Calculated properties

2H-silver | DFT-LDA | minimum optical phonon frequency ω_min at the Γ point (imaginary modes negative) 74.89 cm^-1
D022 vanadium trialuminide, +1.2% (001) biaxial strain | DFT (PBEsol) | volume 14.7 Å3/atom
Zr2Ti3N5 in #12, -0.75% (001) biaxial strain | DFT (PBE) | unit cell dimension a 10.26 angstrom | unit-cell parameter b 3.085 angstrom | lattice parameter c 7.658 angstrom | mass per unit volume 6.225 g cm⁻³ | mean nearest-neighbor separation 2.140 angstrom | shortest center-to-vertex distance in the Ti coordination polyhedron 2.105 angstrom
CuSnF6 in R-3 | DFT (PBE) | net spin moment 0.12 μ_B/atom